At the optB88-vdW level, H2CdF4 in C2/m shows a mean electron effective mass of 0.50 electron masses.
According to DFT-r2SCAN, GaZn2AgS4 in Aem2, #39 has a mean electron effective mass of 0.18 electron masses.
According to LDA+U, AuCuBa4As2 in P4/mmm, #123 (remark: doubtful: the gap is so narrow that the bands may be inverted) has a mean electron effective mass of 0.11 electron masses.
At the optB88-vdW level, AlCoCl6 in C2/m, #12 (remark: doubtful) shows a mean electron effective mass of 5.66 electron masses.
At the MS1 level, RbIBr2 in R-3m (+2.4% uniaxial strain along [0001], other dimensions held) shows a mean electron effective mass of 0.87 electron masses.
According to HISS, ScLaO3 in P2/c, #13 (in the LaLuO3 lattice) has a mean electron effective mass of 1.23 electron masses.
At the DFT-HSE06 level, BiTlF6 in R-3, #148 shows a mean electron effective mass of 1.47 electron masses.
According to mBEEF, ferrocene (C10H10Fe) in P21/c, #14 has a mean electron effective mass of 3.34 electron masses.